Simulation summary

We ran r²SCAN on scandium-doped wurtzite GaN (50% of cation sites) (uniform switching path through layered-hexagonal, (0001) film, ε_biax = -3%, one quasirandom Ga24Sc24N48 cell) and found that its spontaneous polarization (half the charge switched along c) is 121.0 μC/cm².
We ran transition-state theory on optB88-vdW//r2SCAN+rVV10 on tetrakis(dimethylamido)hafnium adsorbed on a full inhibitor layer of trimethylamine (bound by NMe3 → C3H8N* + ½ H2; 3.4 per nm²), less one molecule per cell, on bare W(110) (1.48 nm² cell, gas at 10 Pa) (remark: not checked against measurements; with estimated vibrations) and found that its log10 of the equilibrium fractional coverage by the intact molecule, ignoring reactions (250 °C) is -6.4.
We ran r²SCAN on an O atom (bonded to 2 Ga and 1 Zn; 3.99 Å from the defect) at an O vacancy (charge 0; the missing O was bonded to 2 In and 2 Ga; nearest metals In at 1.9 Å, Ga at 2.2 Å, In at 2.3 Å, Ga at 2.4 Å and In at 2.9 Å) in amorphous In-Ga-Zn-O (In:Ga:Zn = 3:2:1) (remark: not checked against measurements; a learned potential made the glass; with the core hole its sign may differ) and found that its initial-state O 1s binding-energy shift (relative to its element's mean in the defect-free film) is -0.34 eV and its initial-state O 1s binding-energy shift (relative to the same atom without the defect) is 0.03 eV.
When the gas-phase dissociation ZnMe2(PMe3) → ZnMe(PMe3) + CH3 is calculated with B2GP-PLYP-D3(BJ)//ωB97X-D3(BJ) (remark: not checked against measurements), the bond dissociation energy at 0 K is 3.07 eV.